Calculations on N-site C (C_N) (site 4 of 4) in Mg2GeSiN4 [P2_1] (1 out of 16) with vdW-DF (remark: doubtful: it includes the strain energy of another functional's geometry) yield an energy of substitution of 3.6 eV.
With DFT (PBE), we obtain for the (110) surface of TiMnZnPb [Pmm2] (7.1 Å film) (remark: doubtful) an E_vac − EF of 4.1 eV.
With rVV10, we obtain for ordered Hg0.4Zn0.6S [R3m] (remark: doubtful: it includes the strain energy of another functional's geometry) a formation energy per atom of -0.6 eV/atom.
With PBE+D3(BJ), we obtain for Nb-site Al (Al_Nb) in TaNbS3Se [P3m1] (1 out of 4) a unit cell dimension a of 3.336 Å, a cell parameter along the c axis of 12.14 Å, an average distance from the dopant site to its 6 nearest neighbors of 2.471 Å and a ΔV_atom/V_atom of 0.251 %.
With DFT (PBE), we obtain for CsSbF6(11-20) surface [R-3] (12.2 Å thick film) a calculated energy band gap of 5.0 eV.
Calculations on neutral N in an interstitial position (N_i) in ordered Ta0.5Nb0.5C [R-3m] (28 atoms per supercell) with DFT (PBEsol) yield an average DOS within approximately ±0.4 eV of the Fermi level of 0.311 states/eV per atom.
With PBEsol+D3(BJ), we obtain for a 2D sheet of ordered Mg0.5Zn0.5I2 [P2/m] (1L) a CBM depth below vacuum of 3.9 eV.
Calculations on a 2D sheet of HfPtS4 [P2/m] (2-layer slab) with DFT (PBEsol) (remark: doubtful: the cells may differ in a second way, such as a distortion that only some of them made, so their differences needn't come from the stated change) yield an electron band mass of 0.42 m_0.
Calculations on N-site S (S_N) (site 6 of 8) in ordered Ge0.5Si2.5N4 [Pm] (1 out of 16) with GFN1-xTB (tight binding) yield a calculated max. energy gap near EF of 1.687 eV and a calculated electronic gap between occupied and empty levels of 0.000 eV.
With DFT (PBEsol), we obtain for S-site Bi (Bi_S) in rock-salt CdS (1 out of 16) an energy of substitution of 2.8 eV.
With DFT (PBE), we obtain for Bi2O2Se(101) surface [I4/mmm] (3.7 Å thick film) (remark: doubtful: it includes the strain energy of another functional's geometry) a specific surface energy of 0.4 J/m2.
Calculations on a neutral Pt-on-Li antisite in NaLiPt4 [F-43m] (24-atom cell) with DFT (PBE) yield an average outward relaxation of the first-neighbor shell around the defect of -0.018 Å and a displacement d_max of the most displaced host atom of 0.023 Å.
With DFT (PBEsol), we obtain for the (010) surface of HfTiSiGe [Pm] (12.9 Å film) an E_vac − EF of 3.8 eV.
Calculations on ZrO2(100) surface [P4_2/nmc] (9.1 Å thick film) with HSE06@PBE yield a calculated Eg (direct) of 4.903 eV. When ZrO2 (tetragonal, P42/nmc) is measured, the smallest direct gap is 5.87 eV (film, nanostructure, 5 nm layers in Al2O3 nanolaminate, Al2O3 absorption subtracted, optical transmission and reflection).
Calculations on w-BN(11-20) surface [P6_3mc] (5.1 Å thick film) with DFT (PBEsol) yield a CBM depth below vacuum of 2.8 eV. In the lab, BN (cubic, F-43m) shows an electron affinity of -0.3 eV.
With SCAN, we obtain for the (110) surface of zinc-blende AlP [F-43m] (13.5 Å film) an ionization potential of 6.0 eV.